## triclinic AuAsS₄ in P1̄
r2SCAN+rVV10 results
effective mass of holes in a direction inclined at 20° to [101]: 1.2 m₀
effective mass of holes in a direction inclined at 20° to [101̄]: 1.3 m₀
effective hole mass along a direction 20 degrees from the crystallographic b axis: 2.6 m₀